formula, case, method, remark, "adatom detachment energy (one atom, final state an isolated adatom) [eV]"
Ru_4/NH-TiN(111) (full NH layer on the next N sites), "putative global minimum, unreacted with the surface", r2SCAN+rVV10, this method missed its lab check; a much lower form counts as reacted only by a slightly stretched bond; the intact adatom is only metastable; rests on an intact structure that is metastable against reacting with the surface; an idealized termination, 1.72